DFT results

AlO6Y3 (R3, No. 146), -1.2% uniaxial strain along [11-20]; PET-MAD-S 1.6 (machine-learned potential); total energy per atom referenced to zero strain: 1.169 meV per atom; applied uniaxial stress (σ > 0 for tension): -2.414 GPa